{"formula": "gas-phase abstraction Ni(dmap)2 + CH3 → Ni(CH3N(CH2)CH2CH(CH3)O)(dmap) + CH4", "case": "dmap: 1-dimethylamino-2-propoxide", "xc": "ωB97X-V", "remark": "spin-contaminated", "first product's Hirshfeld charge on nickel [e]": 0.27}